We ran r2SCAN on trigonal Cd₂TaTi₃C₂ [P3m1, No. 156] and found that its density of states within about 0.2 eV of the Fermi level is 0.574 states/eV per atom, its shear modulus (Hill average) is 77.36 GPa, its Young's modulus (Hill average) is 193.7 GPa, its elastic constant C11 is 263.2 GPa, its elastic constant C12 is 48.36 GPa and its elastic constant C13 is 80.52 GPa. We ran GLLB-SC on Al2S3 [Cm] and found that its mean electron mass is 0.51 m_e. Measurements on unstrained InCuS2 (chalcopyrite, I-42d) find a band gap of 1.53 eV. We ran rMS-RPBEl on CuAu-type InCuS₂ (+0.5% axial strain in the [110] direction) (remark: doubtful: the gap is so narrow that the bands may be crossed or inverted) and found that its calculated band gap is 0.14 eV. When rhombohedral AlGa₃BSb₅ [R3m, No. 160] (biaxially strained by +2% in the (0001) plane) is calculated with r2SCAN, the volume is 27.7 Å³/atom.